According to DFT (r2SCAN), a dilute Nb solute in Zr4AlC3 (P63/mmc) has a heat of solution of Nb of -0.35 eV, a heat of solution of Nb at saturation of -0.04 eV and a change of volume by one atom of Nb of -4.7 Å³.
At the DFT (r2SCAN) level, Nb in dilute solid solution in AlTiN₂ (R-3m, rhombohedral) shows a heat of solution of Nb of -1.79 eV, a heat of solution of Nb at saturation of -0.15 eV and a change of volume by one atom of Nb of 5.8 Å³.
At the DFT (r2SCAN) level, a dilute Nb solute in Co6AlSi (P4/mmm) shows a heat of solution of Nb of -0.25 eV, a heat of solution of Nb at saturation of 0.88 eV and a change of volume by one atom of Nb of 8.9 Å³.
According to DFT (r2SCAN), Nb in dilute solid solution in Ti₄MoC₅ (R-3m, rhombohedral) has a heat of solution of Nb of -1.94 eV, a heat of solution of Nb at saturation of -0.35 eV and a change of volume by one atom of Nb of 2.2 Å³.
At the DFT (r2SCAN) level, Nb in dilute solid solution in AlB2-type zirconium diboride shows a heat of solution of Nb of -2.30 eV, a heat of solution of Nb at saturation of -0.01 eV and a change of volume by one atom of Nb of -3.5 Å³.
According to DFT (r2SCAN), a dilute Nb solute in Zr6CN (P-31c) has a heat of solution of Nb of 0.34 eV, a heat of solution of Nb at saturation of 0.34 eV and a change of volume by one atom of Nb of -4.6 Å³.
At the DFT (r2SCAN) level, a dilute Nb solute in FeSi (Pm-3m) shows a heat of solution of Nb of 0.50 eV, a heat of solution of Nb at saturation of 1.67 eV and a change of volume by one atom of Nb of 9.1 Å³.
According to DFT (r2SCAN), Nb in dilute solid solution in ScZr₅N₄ (C2/m, monoclinic) has a heat of solution of Nb of 0.52 eV, a heat of solution of Nb at saturation of 0.52 eV and a change of volume by one atom of Nb of -4.3 Å³.